Simulation summary

Task: estimate the ωB97M-V//ωB97X-D3(BJ) result for the gas-phase protolysis Ti(N(CH3)2)4 + (CH3)2NNH2 → Ti(CH3N(CH3)NH)(N(CH3)2)3 + HN(CH3)2 (remark: this method missed its lab check on transition metals' reaction enthalpies).
Answer: enthalpy of reaction at 298 K -24.8 kJ/mol, ΔG_rxn (100 °C, 1 bar) -20.2 kJ/mol, ΔG_rxn (200 °C, 1 bar) -19.5 kJ/mol, ΔG_rxn (300 °C, 1 bar) -18.8 kJ/mol and ΔG_rxn (400 °C, 1 bar) -18.2 kJ/mol

Task: estimate the PW6B95-D3(BJ)//ωB97X-D3(BJ) result for the gas-phase proton-transfer reaction GeCl2(OH)2 + H2O → GeCl(OH)3 + HCl.
Answer: enthalpy of reaction at 298 K 27.1 kJ/mol

Q: What does PW6B95-D3(BJ)//ωB97X-D3(BJ) give for the gas-phase protolysis Cu(P(CH3)3)(acac) + HI → Cu(P(CH3)3)I + Hacac (Hacac: acetylacetone (enol), acac: acetylacetonate) (remark: the same calculation in ωB97M-V missed its lab check on transition metals' reaction enthalpies)?
A: The enthalpy of reaction at 298 K is -78.2 kJ/mol.

Task: estimate the PBE0-D3(BJ)//ωB97X-D3(BJ) result for the gas-phase insertion SiH(CH3)3 + SiF2 → CH3Si(CH3)2SiHF2.
Answer: enthalpy of reaction at 298 K -137.8 kJ/mol

Q: What does CCSD(T)//ωB97X-D3(BJ) give for the gas-phase proton-transfer reaction GeCl3I + HI → GeCl2I2 + HCl?
A: The enthalpy of reaction at 298 K is -10.8 kJ/mol.

Task: estimate the PW6B95-D3(BJ)//ωB97X-D3(BJ) result for the gas-phase proton-transfer reaction B(CH3)(OH)2 + H2O → B(OH)3 + CH4.
Answer: enthalpy of reaction at 298 K -123.9 kJ/mol

Q: What does ωB97M-V//ωB97X-D3(BJ) give for the gas-phase protolysis ScCp2Cl + HI → ScCp2I + HCl (remark: this method missed its lab check on transition metals' reaction enthalpies)?
A: The enthalpy of reaction at 298 K is 2.5 kJ/mol, the ΔG_rxn (100 °C, 1 bar) is 5.4 kJ/mol, the ΔG_rxn (200 °C, 1 bar) is 6.4 kJ/mol, the ΔG_rxn (300 °C, 1 bar) is 7.4 kJ/mol and the ΔG_rxn (400 °C, 1 bar) is 8.5 kJ/mol.

Task: estimate the CCSD(T)//ωB97X-D3(BJ) result for the gas-phase proton-transfer reaction ZrF3I + HI → ZrF2I2 + HF (remark: the same calculation in ωB97M-V missed its lab check on transition metals' reaction enthalpies).
Answer: enthalpy of reaction at 298 K 31.1 kJ/mol

Task: estimate the r2SCAN-D4//ωB97X-D3(BJ) result for the reaction of gaseous BHBr2 with BH3 to give two molecules of BH2Br (remark: not checked against measurements).
Answer: enthalpy of reaction at 298 K -11.9 kJ/mol

Q: What does ωB97M-V//ωB97X-D3(BJ) give for the gas-phase abstraction Cu(dmap)_2 + OH → Cu(CH3N(CH3)CH2C(CH3)O)(dmap) + H2O, dmap = 1-dimethylamino-2-propoxide (dmap: 1-dimethylamino-2-propoxide) (remark: this method missed its lab check on transition metals' reaction enthalpies)?
A: The enthalpy of reaction at 298 K is -219.0 kJ/mol, the ΔG_rxn (100 °C, 1 bar) is -227.1 kJ/mol, the ΔG_rxn (200 °C, 1 bar) is -228.9 kJ/mol, the ΔG_rxn (300 °C, 1 bar) is -230.7 kJ/mol and the ΔG_rxn (400 °C, 1 bar) is -232.4 kJ/mol.

Q: What does ωB97M-V//ωB97X-D3(BJ) give for the gas-phase proton-transfer reaction SnHCl + H2 → SnH2 + HCl?
A: The enthalpy of reaction at 298 K is 121.2 kJ/mol, the ΔG_rxn (100 °C, 1 bar) is 116.7 kJ/mol, the ΔG_rxn (200 °C, 1 bar) is 115.8 kJ/mol, the ΔG_rxn (300 °C, 1 bar) is 115.0 kJ/mol and the ΔG_rxn (400 °C, 1 bar) is 114.3 kJ/mol.

Task: estimate the r2SCAN-D4//ωB97X-D3(BJ) result for the gas-phase protolysis Pt(CH3)2(cod) + HN(CH3)2 → Pt(N(CH3)2)(CH3)(cod) + CH4 (cod: 1,5-cyclooctadiene) (remark: the same calculation in ωB97M-V missed its lab check on transition metals' reaction enthalpies).
Answer: enthalpy of reaction at 298 K -11.3 kJ/mol

Q: What does PW6B95-D3(BJ)//ωB97X-D3(BJ) give for the gas-phase reaction Al(CH3CH(CH3)O)(CH3)2 + Si(OH)3(Si(OH)3) → Al(CH3CH(CH3)O)(Si(OH)3)(CH3) + Si(OH)3(CH3) (second reactant: a molecular model of an oxygen vacancy, which is an Si-Si bond; surface modeled: silica) (remark: not checked against measurements; the pair has a much lower bound form, so the molecule may stay on the site instead)?
A: The enthalpy of reaction at 298 K is -10.3 kJ/mol.

Q: What does PW6B95-D3(BJ)//ωB97X-D3(BJ) give for the gas-phase reaction CoCp(CO)2 + SiH(OSiH3)3 → CoH(CO)2 + Si(OSiH3)3(cyclo[CHCHCHCHCH]) (second reactant: a molecular model of a hydride; surface modeled: silica) (remark: not checked against measurements)?
A: The enthalpy of reaction at 298 K is 180.8 kJ/mol.

Q: What does ωB97M-V//ωB97X-D3(BJ) give for the gas-phase abstraction B(CH3)3 + Br → B(CH2)(CH3)2 + HBr?
A: The enthalpy of reaction at 298 K is 42.5 kJ/mol, the ΔG_rxn (100 °C, 1 bar) is 30.3 kJ/mol, the ΔG_rxn (200 °C, 1 bar) is 26.3 kJ/mol, the ΔG_rxn (300 °C, 1 bar) is 22.2 kJ/mol and the ΔG_rxn (400 °C, 1 bar) is 18.0 kJ/mol.

Q: What does PW6B95-D3(BJ)//ωB97X-D3(BJ) give for the gas-phase ligand exchange RuHF4 + AlH3 → RuH2F3 + AlH2F (remark: not checked against measurements; a species has a lower, rearranged form; a species is a high-lying doublet, not what would really form)?
A: The enthalpy of reaction at 298 K is -96.0 kJ/mol.

Task: estimate the PBE0-D3(BJ)//ωB97X-D3(BJ) result for the exchange reaction AlH(C2H5)2(g) + SiH4(g) → AlH2(C2H5)(g) + SiH3CH2CH3(g) (remark: not checked against measurements).
Answer: enthalpy of reaction at 298 K -3.6 kJ/mol

Task: estimate the ωB97M-V//ωB97X-D3(BJ) result for the gas-phase reaction MoH2Cp2 + SiF(OH)(OSiH3)2 → MoH(OSiF(OSiH3)2)Cp2 + H2 (second reactant: a molecular model of a silanol beside a fluoride; surface modeled: silica) (remark: not checked against measurements).
Answer: enthalpy of reaction at 298 K -19.1 kJ/mol, ΔG_rxn (100 °C, 1 bar) 15.3 kJ/mol, ΔG_rxn (200 °C, 1 bar) 24.4 kJ/mol, ΔG_rxn (300 °C, 1 bar) 33.3 kJ/mol and ΔG_rxn (400 °C, 1 bar) 42.0 kJ/mol

Task: estimate the r2SCAN-D4//ωB97X-D3(BJ) result for the gas-phase reaction RuOF4 + CH3CH(CH3)OH → RuO(CH3CH(CH3)O)F3 + HF (remark: the same calculation in ωB97M-V missed its lab check on transition metals' reaction enthalpies).
Answer: enthalpy of reaction at 298 K -58.6 kJ/mol

Task: estimate the CCSD(T)//ωB97X-D3(BJ) result for the exchange reaction MoH(O)2Cl(g) + AlH3(g) → MoH2(O)2(g) + AlH2Cl(g) (remark: not checked against measurements).
Answer: enthalpy of reaction at 298 K -9.7 kJ/mol

Q: What does ωB97M-V//ωB97X-D3(BJ) give for the exchange reaction RuF5(g) + GeH4(g) → RuHF4(g) + GeH3F(g) (remark: not checked against measurements)?
A: The enthalpy of reaction at 298 K is -147.9 kJ/mol, the ΔG_rxn (100 °C, 1 bar) is -154.1 kJ/mol, the ΔG_rxn (200 °C, 1 bar) is -155.7 kJ/mol, the ΔG_rxn (300 °C, 1 bar) is -157.3 kJ/mol and the ΔG_rxn (400 °C, 1 bar) is -158.8 kJ/mol.

Task: estimate the PBE0-D3(BJ)//ωB97X-D3(BJ) result for the gas-phase proton-transfer reaction MoClF5 + HCl → MoCl2F4 + HF (remark: the same calculation in ωB97M-V missed its lab check on transition metals' reaction enthalpies).
Answer: enthalpy of reaction at 298 K 21.4 kJ/mol

Task: estimate the CCSD(T)//ωB97X-D3(BJ) result for the gas-phase proton-transfer reaction Ta(NH2)2Cl3 + NH3 → Ta(NH2)3Cl2 + HCl (remark: the same calculation in ωB97M-V missed its lab check on transition metals' reaction enthalpies).
Answer: enthalpy of reaction at 298 K 53.6 kJ/mol

Q: What does PBE0-D3(BJ)//ωB97X-D3(BJ) give for the gas-phase ligand exchange TiHBr3 + AlH3 → TiH2Br2 + AlH2Br (remark: not checked against measurements)?
A: The enthalpy of reaction at 298 K is 38.3 kJ/mol.

Task: estimate the r2SCAN-D4//ωB97X-D3(BJ) result for the gas-phase proton-transfer reaction Sn(CH3O)Cl + CH3OH → Sn(CH3O)2 + HCl.
Answer: enthalpy of reaction at 298 K 65.4 kJ/mol

Q: What does r2SCAN-D4//ωB97X-D3(BJ) give for the gas-phase proton-transfer reaction WH(CH3)5 + H2 → WH2(CH3)4 + CH4 (remark: the same calculation in ωB97M-V missed its lab check on transition metals' reaction enthalpies)?
A: The enthalpy of reaction at 298 K is -63.4 kJ/mol.

Task: estimate the PW6B95-D3(BJ)//ωB97X-D3(BJ) result for the gas-phase abstraction Rh(Me-amd)(CO)2 + O → Rh(CH3NC(CH2)NCH3)(CO)2 + OH (Me-amd: N,N'-dimethylacetamidinate) (remark: the same calculation in ωB97M-V missed its lab check on transition metals' reaction enthalpies).
Answer: enthalpy of reaction at 298 K -29.6 kJ/mol

Q: What does ωB97M-V//ωB97X-D3(BJ) give for the gas-phase proton-transfer reaction SiHClF2 + HF → SiHF3 + HCl?
A: The enthalpy of reaction at 298 K is -56.4 kJ/mol, the ΔG_rxn (100 °C, 1 bar) is -53.4 kJ/mol, the ΔG_rxn (200 °C, 1 bar) is -52.5 kJ/mol, the ΔG_rxn (300 °C, 1 bar) is -51.5 kJ/mol and the ΔG_rxn (400 °C, 1 bar) is -50.5 kJ/mol.

Task: estimate the ωB97M-V//ωB97X-D3(BJ) result for the gas-phase protolysis In(CH3)3 + CH3C(O)OH → In(CH3C(O)O)(CH3)2 + CH4.
Answer: enthalpy of reaction at 298 K -161.1 kJ/mol, ΔG_rxn (100 °C, 1 bar) -144.8 kJ/mol, ΔG_rxn (200 °C, 1 bar) -140.3 kJ/mol, ΔG_rxn (300 °C, 1 bar) -135.7 kJ/mol and ΔG_rxn (400 °C, 1 bar) -131.0 kJ/mol

Task: estimate the PBE0-D3(BJ)//ωB97X-D3(BJ) result for the gas-phase proton-transfer reaction WO2Cl2 + CH3SH → WO2(CH3S)Cl + HCl (remark: the same calculation in ωB97M-V missed its lab check on transition metals' reaction enthalpies).
Answer: enthalpy of reaction at 298 K 17.9 kJ/mol

Q: What does PBE0-D3(BJ)//ωB97X-D3(BJ) give for the gas-phase oxidative addition MoHCp(CO)2 + HI → MoH2CpI(CO)2 (remark: the same calculation in ωB97M-V missed its lab check on transition metals' reaction enthalpies)?
A: The enthalpy of reaction at 298 K is -164.2 kJ/mol.

Q: What does PW6B95-D3(BJ)//ωB97X-D3(BJ) give for AlH(CH3)2 + (CH3)2NNH2 → Al(CH3N(CH3)NH)(CH3)2 + H2 (protonolysis, gas phase)?
A: The enthalpy of reaction at 298 K is -96.3 kJ/mol.